DFT results

crystal, symmetry, case, theory, result
hexagonal La2O3, P-3m1, "Al on La's site, charge -1, Cs but nearly C3v symmetry", PBEsol at r2SCAN's lattice, mean distance from Al to 4 O neighbours (for the defect's Al) 1.807 Å
ZnO (zinc monoxide), -, "Al dopant on a Zn site (Al_Zn), charge state +1, C_3v symmetry", r2SCAN, mean distance from Al to 4 O neighbours (for the defect's Al) 1.791 Å; net spin moment 0 μB